Computed values

Compound  Symmetry  Theory  Result
ordered Ba₀.₅Sr₀.₅Hg₂  No. 191  r2SCAN  average Bader volume per Ba atom 29.5 Å^3; average Bader volume per Sr atom 20.4 Å^3; average Bader volume per Hg atom 33.4 Å^3
Ba₃Mn₂O₉W  No. 164  r2SCAN+U  elastic shear modulus 75.6 GPa; modulus of elasticity 193 GPa; Poisson's ratio (μ) 0.28; D_calc 7.14 g/cm³; bulk modulus (K) 143 GPa; A_U 0.74
Ba₂GePdRh  No. 129  r2SCAN  volume per atom 29 Å³/atom
Hf3Co4Ge2Si2  Immm  r2SCAN  elastic shear modulus 115 GPa; modulus of elasticity 284 GPa; Poisson's ratio (μ) 0.24; D_calc 10.4 g/cm³; bulk modulus (K) 180 GPa; A_U 0.15